Computed values

* BaNbO6Sb [#163], at 600 K: r2SCAN phonon frequency below which 50% of the heat is carried for a grain size of 100 nm 63 1/cm, phonon frequency below which 90% of the heat is carried for a grain size of 100 nm 282 1/cm
* ZrAl3-type InPd3: r2SCAN with spin–orbit coupling (remark: The undoped crystal's own electrons and holes change the coefficient by 10 μV/K or more up to 10²¹ per cm³ at 300 K, up to 10²¹ at 600 K and up to 10²¹ at 900 K, and the second set's often at heavier doping and lower temperature too. Those values, of which some even have their sign reversed, hang on the overlap, and on giving electrons and holes the same relaxation time) relaxation-time-normalized electrical conductivity of the undoped crystal parallel to the a axis at room temperature 220 ×10¹⁸ per Ω m s, relaxation-time-normalized electrical conductivity of the undoped crystal parallel to the a axis at 600 K 210 ×10¹⁸ per Ω m s, relaxation-time-normalized electrical conductivity of the undoped crystal parallel to the a axis at 900 K 220 ×10¹⁸ per Ω m s, c-axis electrical conductivity per relaxation time σ/τ of the undoped material at room temperature 180 ×10¹⁸ per Ω m s, c-axis electrical conductivity per relaxation time σ/τ of the undoped material at 600 K 170 ×10¹⁸ per Ω m s, c-axis electrical conductivity per relaxation time σ/τ of the undoped material at 900 K 180 ×10¹⁸ per Ω m s
* Zr2Pd2GaSb (zirconium palladium gallium antimonide) [#122]: r2SCAN heat capacity per unit mass at constant volume and 298 K 0.242 J g⁻¹ K⁻¹
* ZrSnO4 (zirconium tin oxide) [#15]: r2SCAN phonon cut-off frequency ν_max 745 1/cm, mean phonon frequency 374 1/cm, equivalent Debye temperature for the first phonon frequency moment 718 K, widest phononic band gap 0 1/cm, ZPE 69.6 meV/atom, heat capacity per unit mass at constant volume and 298 K 0.410 J g⁻¹ K⁻¹